* bare β-Si3N4(0001), surface Si atom (bonded to 3 N, and to C of the adsorbate; 0.2 Å below the adsorbate-free surface's top heavy atom) beside reacted SiHMe3 (split into C2H7Si (on N and Si) and CH3 (on Si)), coverage 0.67 per nm²: r2SCAN+rVV10 (remark: the surface is metastable, as it has a lower form; other products may be lower) smallest bonded Si–N distance 1.74 angstrom, maximum Si–N bond length 1.81 angstrom, length of the Si-C bond to the adsorbed species 1.84 angstrom
* SiO₂(101) (α-cristobalite, 4.9 F nm⁻²), Si atom (bonded to 2 N and 2 C) of intact adsorbed SiMe2(NMe2)2, coverage 0.61 per nm²: r2SCAN+rVV10 smallest bonded Si–N distance 1.71 angstrom, maximum Si–N bond length 1.87 angstrom, smallest bonded Si–C distance 1.85 angstrom, maximum Si–C bond length 1.86 angstrom, perpendicular height above the outermost heavy atom of the adsorbate-free substrate 1.9 angstrom